Computed values

Formula  Space group  System  Functional  Remark  Result  measured
rhombohedral In4MgSe8Zn  R3m, rhombohedral  -  PET-OMat-S (machine-learned potential)  -  shear modulus (VRH average) 12.95 GPa; VRH-averaged elastic modulus E 35.75 GPa; elastic tensor component C11 84.27 GPa; elastic tensor component C12 39.13 GPa; elastic tensor component C13 29.07 GPa; elastic tensor component C33 84.39 GPa  -
tetragonal CCrN2Ta2  I4/mmm, tetragonal  -  PBEsol  -  minimum optical phonon frequency ω_min at the Γ point (imaginary modes negative) 83.42 cm^-1  -
trigonal La3Lu2O9Y  P3m1, trigonal  (10-10) biaxial strain, ε = -3%  HSE06  -  theoretical E_gap 5.17 eV  -
orthorhombic Co3Ir3TaW  Amm2, orthorhombic  external pressure of 5 GPa  r2SCAN  -  electronic DOS in a window of about ±0.2 eV centered on the Fermi energy 0.351 states/eV per atom; near-E_F spin polarization -10.35 %; largest atomic spin magnetic moment 1.262 μ_B  -
trigonal BaFeO6Rh  P312, trigonal  -  LDA  without LO-TO splitting  highest optical phonon frequency at Γ 681 cm^-1  -
rhombohedral Mo3W4  R-3m, rhombohedral  -  SevenNet-0 (machine-learned potential)  without LO-TO splitting  highest optical phonon frequency at Γ 176 cm^-1  -
cubic Cu4SnSr  F-43m, cubic  -  r2SCAN  -  minimum optical phonon frequency ω_min at the Γ point (imaginary modes negative) 97.48 cm^-1  -
AgSbSe2  R-3m  -  r2SCAN  -  elastic tensor component C44 19.08 GPa; Poisson's ratio (Voigt–Reuss–Hill average) 0.349; polycrystalline longitudinal sound velocity 3.717 km/s; polycrystalline transverse sound velocity 1.789 km/s; θ_D from elastic constants 208.2 K  AgSbSe2 (Fm-3m): Debye temperature = 175 K